Calculated properties

formula & space group & theory & remark & result \\
\hline
VHfAs & Pnma & r2SCAN & the magnetic order is undecided & largest atomic moment 0.70 μB; magnetisation 0.00 T; size of the spin polarisation at Fermi level 0.00 %; lead of parallel spins over the best other order -2 meV per magnetic atom \\
Ni$_{2}$LuO$_{4}$ & Fd-3m & r2SCAN & - & largest atomic moment 1.33 μB; magnetisation 0.45 T; size of the spin polarisation at Fermi level 100 %; lead of parallel spins over the best other order 16 meV per magnetic atom \\
CuMg2CoN2 & Pmmm & r2SCAN & - & largest atomic moment 1.37 μB; magnetisation 0.00 T; size of the spin polarisation at Fermi level 0.00 %; lead of parallel spins over the best other order -231 meV per magnetic atom \\
Sc$_{5}$Si$_{2}$Te$_{2}$ & Cmce & r2SCAN & - & largest atomic moment 0.39 μB; magnetisation 0.12 T; size of the spin polarisation at Fermi level 6 % \\